Q: What does DFT-PBEsol give for Zr<sub>4</sub>In<sub>2</sub>CN [P-3m1] (lattice fixed to that of Ti<sub>4</sub>In<sub>2</sub>CN)?
A: The average nearest-neighbor distance is 2.338 Å and the average distance from the Zr site to its 3 nearest neighbors is 2.161 Å.

Q: What does DFT-PBE give for the Er-Pr-Co compound ErPrCo6 [R3m]?
A: The enthalpy of formation is -0.09 eV atom⁻¹.